Computed values

With the learned potential PET-MAD, we obtain for RbK4AlO4 (Pmmn) a MLIP-only relaxed energy of the most stable alternative structure found minus that of the crystal of -33 meV/atom.